Calculations on a surface S atom (bonded to Ge, and to Hf of the adsorbate; accepting an H bond from S; 0.1 Å below the adsorbate-free surface's top heavy atom) beside the adsorbed product of the step S-H* + Hf(NMe2)4 → S-Hf(NMe2)3* + HNMe2 on (SH + H)/Ge(100)-(2×1) (one pair per dimer, all SH on one side of the row) (surface coverage 0.78 nm⁻²) with r²SCAN ΔSCF on r²SCAN+rVV10 geometries (remark: its lab check passed, but had no case like this; the product may have lower forms) yield a S 2p3/2 binding energy (referenced to the vacuum level of the adsorbate-free surface, calibrated to one measured line) of 166.04 eV.